DFT results

formula  space group  case  theory  remark  result
Co6Ge6Ti  P6/mmm  under uniaxial strain of -3% in the [11-20] direction, other dimensions fixed  r2SCAN meta-GGA  doubtful: the average over energy may be far from the value at the Fermi level itself, and can even change the other way  density of states within about 0.4 eV of the Fermi level 0.638 states/eV per atom
ordered In0.875Al0.125Sb  Pmm2  under uniaxial strain of -1.5% in the [001] direction  r2SCAN meta-GGA  doubtful: the cell's symmetry or starting geometry may have kept it from a lower structure  density of states within about 0.4 eV of the Fermi level 0.406 states/eV per atom; energy relative to the unstrained cell 1.918 meV/atom; uniaxial stress, positive in tension -1.422 GPa
Nb2CrMn3Ni6  C2/m  on the lattice of Nb2CrMn3Ru6  DFT-LDA  -  density of states within about 0.4 eV of the Fermi level 1.149 states/eV per atom; spin polarisation near the Fermi level -20.15 %; largest spin moment on one atom 3.572 μB
As2BiY3  P-3m1  -  HSE06 hybrid DFT  -  density of states within about 0.4 eV of the Fermi level 0.122 states/eV per atom
GePtSi  P4/nmm  -  LAK  -  density of states within about 0.4 eV of the Fermi level 0.273 states/eV per atom
Ru4Si6Y  I-42m  under uniaxial strain of -4.5% in the [110] direction, other dimensions fixed  DFT (PBEsol)  -  density of states within about 0.4 eV of the Fermi level 0.325 states/eV per atom; energy relative to the unstrained cell 31.27 meV/atom; uniaxial stress, positive in tension -14.69 GPa
Ti6Fe2Co3Ir  I4mm  -4.5% biaxial strain in the (110) plane  rev-vdW-DF2  -  density of states within about 0.4 eV of the Fermi level 1.017 states/eV per atom; spin polarisation near the Fermi level 2.35 %; largest spin moment on one atom 0.207 μB
AuIn2  Pnma  under biaxial strain of +1% in the (010) plane  SOGGA11  doubtful  density of states within about 0.4 eV of the Fermi level 0.376 states/eV per atom
CrNi9Rh2  P4/mmm  -  r2SCAN meta-GGA  -  density of states within about 0.4 eV of the Fermi level 1.153 states/eV per atom; spin polarisation near the Fermi level -36.50 %; largest spin moment on one atom 2.767 μB
HfZr7B4N4  Cm  -  r2SCAN meta-GGA  -  density of states within about 0.4 eV of the Fermi level 0.278 states/eV per atom
MnNi2Bi3S6  C2/m  -  r2SCAN meta-GGA  -  density of states within about 0.4 eV of the Fermi level 0.379 states/eV per atom; spin polarisation near the Fermi level 44.48 %; largest spin moment on one atom 3.097 μB
HfZrTi2Cu4Si8  I4mm  +1.5% shear strain between [110] and [001]  DFT (PBEsol)  -  density of states within about 0.4 eV of the Fermi level 0.400 states/eV per atom; energy relative to the unstrained cell 1.191 meV/atom; shear stress 1.800 GPa
C4OZr8  P-4m2  under biaxial strain of +1.5% in the (001) plane  WC  -  density of states within about 0.4 eV of the Fermi level 0.563 states/eV per atom
Mo2Nb3Ru  Cmmm  -  r2SCAN meta-GGA  -  density of states within about 0.4 eV of the Fermi level 0.542 states/eV per atom
S6SeTa2TeZr2  Cm  with the lattice vectors of Ta2Pt2S6TeSe  HSE06 hybrid DFT  -  density of states within about 0.4 eV of the Fermi level 0.304 states/eV per atom
CoTi8Zn3  P4/mmm  [110]–[001] shear strain: +3%  r2SCAN meta-GGA  -  density of states within about 0.4 eV of the Fermi level 0.755 states/eV per atom; spin polarisation near the Fermi level 1.71 %; largest spin moment on one atom 1.213 μB; energy relative to the unstrained cell 4.986 meV/atom; shear stress 3.357 GPa
NbS7SeW3  P3m1  external pressure of 1 GPa  LDA+SOC  -  density of states within about 0.4 eV of the Fermi level 0.220 states/eV per atom
Ge4HfRu6  P-6m2  -  r2SCAN meta-GGA  -  density of states within about 0.4 eV of the Fermi level 0.837 states/eV per atom; shear modulus (Hill average) 79.55 GPa; Young's modulus (Hill average) 213.5 GPa; elastic constant C11 321.1 GPa; elastic constant C12 180.9 GPa; elastic constant C13 180.2 GPa
La2NiSb  Pnma  -  HSEsol  -  density of states within about 0.4 eV of the Fermi level 0.593 states/eV per atom
C20H16Br4FeS8Se8  P-1  under uniaxial strain of +0.5% in the [010] direction  SOGGA  -  density of states within about 0.4 eV of the Fermi level 0.128 states/eV per atom; spin polarisation near the Fermi level -43.60 %; largest spin moment on one atom 3.610 μB
SV3  I-42m  -  r2SCAN meta-GGA  -  density of states within about 0.4 eV of the Fermi level 0.768 states/eV per atom
FeNi14Pt  Amm2  (100) plane strained biaxially by -2.25%, remaining dimensions unchanged  DFT (PBEsol)  -  density of states within about 0.4 eV of the Fermi level 1.404 states/eV per atom; spin polarisation near the Fermi level -55.88 %; largest spin moment on one atom 2.646 μB; energy relative to the unstrained cell 19.99 meV/atom; mean in-plane stress, positive in tension -14.23 GPa
NbMoSeTe3  P-6m2  -  vdW-DF-cx  -  density of states within about 0.4 eV of the Fermi level 0.538 states/eV per atom
Al4As6BSb  P3m1  -  HSE06 hybrid DFT  -  density of states within about 0.4 eV of the Fermi level 0.211 states/eV per atom